Task: estimate the PBEsol result for the In-Sn-Pb compound In$_8$SnPb [C2/m] (-0.8% biaxial strain in the (010) plane) (remark: without LO-TO splitting).
Answer: highest Γ-point phonon frequency 116 1/cm

Task: estimate the PBEsol result for Zn$_4$SO$_3$ [P$\bar{4}$3m].
Answer: highest phonon frequency at q = 0 for the cell used in the calculation 465.5 1/cm and ΔH$_{mix}$ relative to ZnS (F$\bar{4}$3m) and ZnO (F$\bar{4}$3m) 76.60 meV/atom